Computed values

wurtzite GaN with Mg on 8.33% of the cation sites and Ti on 8.33% of the cation sites, (0001) film at 0% biaxial strain, one quasi-random Ga40Mg4Ti4N48 cell, lowest unconstrained path found for polarization reversal in 48 formula units / r²SCAN+rVV10 (remark: not checked against measurements) / switching barrier 103.8 meV per formula unit
clean (100) facet of the cubic polymorph of TaN (distorted structure), Cl atom (bonded to Mo) of intact adsorbed MoCl5, at a coverage of 0.65/nm² / RPBE ΔSCF on r²SCAN+rVV10 geometries (remark: not checked against measurements; the thin slab distorts; the surface is metastable, as it has a lower form; may be in another magnetic state; the slab is probably too thin, so it may be 0.4 eV off) / core-level Cl 2p3/2 binding-energy shift (relative to Cl bonded to H in gaseous HCl, after adding the adsorbate-free surface's work function) -6.76 eV
dissociation of adsorbed CCH₂CHCCCHCHC into adsorbed CCHCHCCCHCHC and H on Ir(100) / harmonic transition-state theory on rev-vdW-DF2 (remark: this method missed its lab check on barriers) / log10 of the forward rate constant in s⁻¹ (200 °C) 6.2 / log10 of the forward rate constant in s⁻¹ (300 °C) 7.4 / log10 of the forward rate constant in s⁻¹ (400 °C) 8.3 / log10 of the backward rate constant in s⁻¹ (300 °C, per site at unit coverages) 4.4
carbon (C) [Fd3̄m], complex formed by a substitutional arsenic atom and a carbon self-interstitial, charge 0, spin 1/2, about Cs symmetry, nucleus: C with 3 C at 1.40 to 1.45 Å and 1 As at 1.81 Å, 1.4 Å from the atom with the most spin / PBEsol on HSE06 geometries (remark: its atoms moved far from the named sites) / isotropic ¹³C hyperfine coupling a -21.3 MHz / axial ¹³C hyperfine coupling b (A∥ = a + 2b) -1.60 MHz / net spin on the atom (in its Voronoi cell) 0.007 electrons
cadmium telluride (CdTe) [F4̄3m], interstitial Na at the Te core of the Frank partial of interstitial type, 1/3⟨111⟩ partial dislocation, line along ⟨110⟩, fault in the (111) plane, core configuration of lowest energy found, periodic images of the defect 18.5 Å apart along the line / r²SCAN (remark: this method missed its lab check in Si; the clean core has a lower form, which was corrected for; includes the potential of a charged line, which depends on the cell) / binding energy to the dislocation (positive if they attract, charge +1) 0.88 eV
O diffusion into the W(100) surface, 1.2 O/nm², most stable surface site → most stable subsurface site within the top 2.15 Å / BEEF-vdW on rescaled rev-vdW-DF2 geometries (remark: the same calculation in rev-vdW-DF2 missed its lab check) / overall barrier (without zero-point energy) 4.99 eV
α-alumina, complex formed by a hafnium-on-aluminum substitution and a zirconium-on-aluminum substitution, charge -1, spin 1/2, about C1 symmetry, nucleus: O with 3 Al at 1.83 to 2.12 Å and 1 Hf at 2.12 Å, 3.29 Å from the atom with the most spin / DD-PBE0 on HSE06 geometries / isotropic ¹⁷O hyperfine coupling a -5.73 MHz / axial ¹⁷O hyperfine coupling b (A∥ = a + 2b) -4.06 MHz / quadrupole coupling eQVzz/h of ¹⁷O 2.73 MHz / net spin on the atom (in its Voronoi cell) 0.048 electrons
Pt diffusion in the fcc Rh matrix, away from grain boundaries / GGA-PBEsol (remark: the same calculation in r2SCAN missed its lab check) / energy of the substitutional Pt above the most stable state of Pt there 0.00 eV / energy of the pair of substitutional Pt and a vacancy on Rh sites above the most stable state of Pt there 1.93 eV
gas-phase dissociative electron attachment e⁻ + CrCp(CO)2(NO) → CrCp(CO)2⁻ + NO / B2GP-PLYP-D3(BJ)//ωB97X-D3(BJ) (remark: not checked against measurements; the double hybrid and the other functionals disagree; a ground state's spin is unsure) / thermochemical threshold energy at 0 K 3.60 eV
reaction of H₃O⁺(aq) with the AlSb model cluster Al(OH)₂(H₂O)-SbH₂ that hydrolyzes the Al–Sb bond, reactants plus 3 explicit H2O, etchant conc. 1 M, hydrolysis route / PBE0-D3(BJ)/SMD//B3LYP-D4 (remark: this method missed its lab check; the metal has fewer neighbors than in many solids, so may react far more easily than its film; the metal may hold too few waters; ωB97M-V's barriers on metals are below measured ones) / Gibbs energy barrier at 25 °C (largest rise from the reactants or any minimum reached first) 41.8 kJ/mol / log10 of the Eyring rate per bond in s⁻¹ (25 °C, 1 mol/L of etchant) 5.5
SiH₃N(CH₃)₂* → SiH₂N(CH₃)₂* + H* on F-precovered, Si-terminated NbSi₂(101̄2) (16.3 F/nm²), lateral cell area: 1.53 nm² / rev-vdW-DF2 (remark: this method missed its lab check on clean surfaces' barriers; the layer has a lower arrangement that the search missed; the surface itself rearranges; the layer rearranges into a higher form than its reference, and a lower one may exist; may include a further rebuilding of the surface; it binds differently on the clean surface) / energy of the transition state less that on the clean surface, both relative to the gas 2.04 eV
Al(111) (clean surface), W atom (in Cl3W; bonded to 3 Cl, and to 6 Al of the surface) of the adsorbed product of the step WCl4* → WCl3* + Cl* (earlier: WCl5 dissociates at its bond to Cl), at a coverage of 0.91/nm² / r²SCAN+rVV10 (remark: the product may have lower forms) / shortest bond length W-Cl 2.59 Å / longest bond length W-Cl 2.64 Å / shortest bond length W-Al (to the surface) 2.55 Å / longest bond length W-Al (to the surface) 2.68 Å / height above the adsorbate-free surface's top heavy atom 1.7 Å
HO₂⁻-induced Si–O scission in Si(OSiH₃)(OH)₂-OH (a cluster mimicking SiO₂) in aqueous medium via a pathway that preserves the reagent's O–O bond, microsolvated by 3 extra waters, 1 mol/L etchant, associative route / LC-ωPBE-D3(BJ)/SMD//B3LYP-D4 (remark: this method missed its lab check) / Gibbs energy barrier at 25 °C (largest rise from the reactants or any minimum reached first) 77.0 kJ/mol / log10 of the Eyring rate per bond in s⁻¹ (25 °C, 1 mol/L of etchant) -0.7
antipolar orthorhombic (Pbca) ZrO₂ doped with 12.5 cat.% Ga, charge-compensated by oxygen vacancies on 3.12% of the O sites, coherent with the (001) plane of the polar phase at -2% biaxial strain, in its own most stable orientation, one SQS supercell (Zr₂₈Ga₄O₆₂) / r²SCAN+rVV10 / effective coordination number of Ga 5.4 / mean bond length of Ga 2.002 Å / effective coordination number of Zr 6.6 / mean bond length of Zr 2.139 Å / effective coordination number of O 3.3 / mean bond length of O 2.119 Å
the reaction CH2C(CH)NH* → CH2C(CH)N* + H* on Al/Cu-terminated θ-CuAl2(101) / r²SCAN+rVV10//rev-vdW-DF2 (remark: the same calculation in rev-vdW-DF2 missed its lab check; a pose that displaces a surface atom is lower) / activation barrier from the adsorbed reactant 1.10 eV
Ta(110) (clean surface), Mg atom (in C10H8Mg; bonded to 7 C, and to 3 Ta of the surface) of reacted MgCp2 (split into C10H8Mg (on Ta) and 2 × H (on Ta)), at a coverage of 0.81/nm² / r²SCAN+rVV10 (remark: other products may be lower) / shortest bond length Mg-C 2.26 Å / longest bond length Mg-C 2.54 Å / shortest bond length Mg-Ta (to the surface) 2.77 Å / longest bond length Mg-Ta (to the surface) 3.47 Å / height above the adsorbate-free surface's top heavy atom 2.6 Å